formula & system & functional & remark & kinetic energy of the projectile (at 149.2 fs) [eV] & kinetic energy of the projectile (at 179.2 fs) [eV] & kinetic energy of the projectile (at 215.2 fs) [eV] & kinetic energy of the projectile (at 251.2 fs) [eV] & kinetic energy of the projectile (at 323.2 fs) [eV] & kinetic energy of the projectile (at 359.2 fs) [eV] \\
\hline
pristine Pt(111) & one impact of a neutral 4 eV Xe atom, incident at 45° from the normal, on a line that passes 0.88 Å from Pt at the top and 1.29 Å from Pt at the top, slab at 0 K, depths below the host's highest atom, negative above it & r²SCAN molecular dynamics & one trajectory, not a mean & 1.65 & 1.69 & 2.10 & 2.22 & 2.19 & 2.16 \\